Calculated properties

At the HSE06 level, Rh on Si's site in 4H-SiC (space group P63mc) (4H polytype, charge -2, spin 3/2, on the hexagonal site of Si, about C3v symmetry, nucleus: Si with 4 C at 1.82 to 1.91 Å, 3.09 Å from the atom with the most spin, mean of 3 alike) (remark: the isotropic part lacks core polarization) shows an isotropic ²⁹Si hyperfine coupling a of -6.10 MHz and an axial ²⁹Si hyperfine coupling b (A∥ = a + 2b) of 0.36 MHz.